DFT results

Au6Ag2Ge (space group Cmmm), (110) face, thickness t = 13.8 Å | HSE06 | average DOS within approximately ±0.2 eV of the Fermi level 0.297 states/eV per atom
CdZnO2 (space group Pna21), (010) face, thickness t = 10.3 Å | r²SCAN+D3(BJ)-ATM | electron affinity 5.0 eV
Ba3Cr2O8 (space group R-3m) | LDA | average DOS within approximately ±0.4 eV of the Fermi level 0.418 states/eV per atom | spin polarisation in the vicinity of the Fermi level 88.75 % | highest spin moment of any atom 0.836 μB
BaScCuTe3 (space group P21/m), (001) face, thickness t = 9.2 Å | HISS+SOC | electron affinity 3.6 eV
FeCoPt (space group I4mm), (110) surface, 3.8 Å film | PBEsol+SOC | work function 5.1 eV
Zr4SnSe5Te5 (space group P3m1), Bi atom occupying a Te lattice site (Bi_Te) (site 5 of 5), substitution level 1/15 | HSE06+D3(BJ) | average DOS within approximately ±0.4 eV of the Fermi level 0.205 states/eV per atom
CaMgPd (space group Pnma) | HSE06 | average DOS within approximately ±0.4 eV of the Fermi level 0.345 states/eV per atom
CaHf4Zn5 (space group P4/mmm), (101) face, thickness t = 13.0 Å | HSE06 | work function 3.7 eV
Pd2ZnSi2 (space group C2/m) | r2SCAN | incompressibility 132 GPa
Hf2Pd2Cu2InGa (space group P-4m2), neutral Hf vacancy (14-fold site), 32-atom cell | rMS-RPBEl | average DOS within approximately ±0.4 eV of the Fermi level 0.430 states/eV per atom
BeAg2SnS4 (space group I-42m), (100) surface, 13.1 Å film | mBEEF | ionisation energy 5.7 eV
DyNi2Ge2 (space group I4/mmm), Si atom occupying a Ge lattice site (Si_Ge), doped with 25% silicon | PBEsol | average DOS within approximately ±0.4 eV of the Fermi level 1.551 states/eV per atom | spin polarisation in the vicinity of the Fermi level -56.73 % | total spin magnetic moment of the cell 9.711 μB | highest spin moment of any atom 4.757 μB